Formula	Space group	Method	Heat of formation [eV per atom]
Ni₃Ga₂Ge	P6₃/mmc	DFT (r2SCAN)	-0.37